zincblende boron nitride by GLLB-SC -> m_e* 0.39 m_0
Al1 N2 Sc1 (P4/mmm), uniaxial strain ε = +3.6% along [110] by WC -> m_e* 0.23 m_0
Al1 Ga1 N2 (P3m1), in the InAlN2 lattice by DFT-PBEsol -> m_e* 0.15 m_0
GaAlP2 (P-4m2) by DFT-PBEsol (remark: doubtful) -> m_e* 0.34 m_0
dolomite CaMgC2O6 by DFT-r2SCAN -> m_e* 1.94 m_0
Ga1 H1 Si1 Sr1 (P3m1), +1% isotropic strain within the (0001) plane by r²SCAN+D3(BJ) -> m_e* 0.28 m_0
calcite (calcium carbonate), uniaxial strain ε = +1.5% along [0001] by DFT-r2SCAN (remark: doubtful) -> m_e* 1.86 m_0
rocksalt lead selenide (Fm-3m), uniaxial strain ε = +3.6% along [001] by DFT-PBEsol (remark: doubtful: the gap is so narrow that the bands may be inverted) -> m_e* 0.11 m_0 [experiment: unstrained PbSe (Fm-3m): electron mass 0.3 m_e (density-of-states)]
InAlP2 (P3m1), -1.5% biaxial strain in the (0001) plane by DFT-PBE -> m_e* 0.36 m_0
hexagonal lanthanum oxysulfide by rSCAN -> m_e* 0.98 m_0
rhombohedral germanium telluride, -1.6% isotropic strain within the (0001) plane by SCAN (remark: doubtful: the gap is so narrow that the bands may be inverted) -> m_e* 0.07 m_0
Al1 B1 P1 Sb1 (P3m1) by DFT-r2SCAN -> m_e* 0.26 m_0
Cd1 S2 Zn1 (P-4m2) by rev-vdW-DF2 -> m_e* 0.13 m_0
Al1 In2 N3 (P-3m1) by DFT-PBE -> m_e* 0.12 m_0
defect chalcopyrite zinc indium selenide by mBJ -> m_e* 0.20 m_0
alpha-alane (aluminum hydride), P = 15 GPa by revPBE+D3(BJ) -> m_e* 0.34 m_0
cadmium cyanamide (R-3m) by DFT-PBEsol -> m_e* 0.69 m_0
Cd1 Hg1 S2 (P-4m2) by DFT (LDA) -> m_e* 0.04 m_0
zinc-blende InP (F-43m) by PW91 -> m_e* 0.05 m_0 [experiment: electron mass 0.078 m_e (298 K)]
C2 Si1 Ti1 (P-4m2) by DFT-PBEsol (remark: doubtful: the gap is so narrow that the bands may be inverted) -> m_e* 0.44 m_0
w-aluminum nitride by DFT-PBEsol -> m_e* 0.30 m_0
Al1 Ga2 N3 (I-4m2), in the In2AlN3 lattice by DFT-PBEsol -> m_e* 0.11 m_0
cesium silver antimony chloride double perovskite (Fm-3m), P = 6 GPa by DFT-PBE -> m_e* 0.35 m_0
zincblende boron phosphide, -2.4% isotropic strain within the (001) plane by GFN1-xTB (tight binding) -> m_e* 0.52 m_0 [experiment: unstrained BP (zincblende, F-43m): electron mass 0.67 m_e (300 K)]